DFT results

With r2SCAN, we obtain for Se substituting for Bi in a sheet of CuZnBi (1 in 8) a lattice parameter a of 3.205 angstrom, a lattice constant b of 3.925 angstrom, a vertical height h between the lowest and highest atoms of 6.417 angstrom, an average nearest-neighbor distance at the 6-coordinate dopant site of 2.767 angstrom and an areal strain based on area per atom of 0.020 %.
Calculations on a (11-20)-oriented surface of K2CuCoH6 in P-3m1 (5.6 Å film) with LDA yield a VBM depth below vacuum of 3.33 eV.
Calculations on a sheet of ReOF2 in C2/m (2 layers) with PBEsol yield a calculated energy band gap of 0.00 eV.
With WC, we obtain for a Si substitutional on Te in CdTe (1 in 16) (remark: doubtful) a total magnetization of the cell of 0.171 Bohr magnetons and a highest spin moment of any atom of 0.050 Bohr magnetons.
Calculations on BeCuAgCl4 in I-4 with GFN1-xTB (tight binding) yield a cell volume per atom of 23.9 Å³ per atom.
With r2SCAN, we obtain for an In substitutional on Si in Mg2SiO4 in Fddd (1 in 4) a total magnetization of the cell of 1 Bohr magnetons and a highest spin moment of any atom of 0.140 Bohr magnetons.
Calculations on a (100)-oriented surface of ordered Mg0.5Cd0.5S in P-4m2 (14.2 Å film) with HISS yield a calculated lowest direct band-gap energy E_dir of 3.577 eV.
Calculations on a (110)-oriented surface of ordered Sr0.8Ca0.2O in I4/m (22.6 Å film) with r²SCAN+D4 yield a VBM depth below vacuum of 3.51 eV.